{"formula": "Sr2HfZrO6", "sg": "#87", "xc": "MACE-MPA-0 (machine-learned potential)", "remark": "doubtful: the cell and its end members may not have kept one structure", "ΔH_mix relative to SrHfO3 (I4/mcm) and SrZrO3 (I4/mcm) [meV per atom]": 0.895}